Q: What does DFT (PBE) give for a (100)-oriented surface of tetragonal indium gallium aluminum nitride (InGaAl₂N₄) [I4̄, tetragonal] (thickness t = 11.5 Å)?
A: The ionisation energy is 4.76 eV.

Task: estimate the PBE0@PBE result for a (112̄0)-oriented surface of ferroelectric LiTaO₃ [R3c, rhombohedral] (thickness t = 10.4 Å).
Answer: ionisation energy 8.24 eV

Q: What does DFT (PBEsol) give for a (110)-oriented surface of orthorhombic ZrGeTe₄ [Cmc2₁, orthorhombic] (thickness t = 3.8 Å)?
A: The ionisation energy is 5.06 eV.

Q: What does RPBE give for a slab model of the (110) surface of zinc selenide (ZnSe) (~8 Å thick, outermost Se replaced by Te)?
A: The ionisation energy is 4.91 eV.

Task: estimate the PW91+U result for the (110) surface of chalcopyrite CuAlS2 [I-42d] (7.6 Å film).
Answer: ionisation energy 6.15 eV

Q: What does DFT (PBE) give for a neutral S vacancy (site 5 of 5) in a sheet of W3S5Se (27-atom cell) (remark: doubtful)?
A: The ionisation energy is 5.35 eV.

Q: What does DFT (PBEsol) give for a (010)-oriented surface of orthorhombic cadmium manganese zinc telluride (CdMnZnTe₃) [Imm2, orthorhombic] (thickness t = 6.6 Å)?
A: The ionisation energy is 4.62 eV.

Q: What does DFT (PBE) give for a two-dimensional crystal of lead tin iodide (PbSnI₄)?
A: The ionisation energy is 6.07 eV.